1. ordered Cd₀.₇₅Zn₀.₂₅O (C2/m, No. 12): PBE formation energy -1.0 eV/atom
2. LiBiI₄ (Imma, No. 74): r²SCAN formation energy -1.0 eV/atom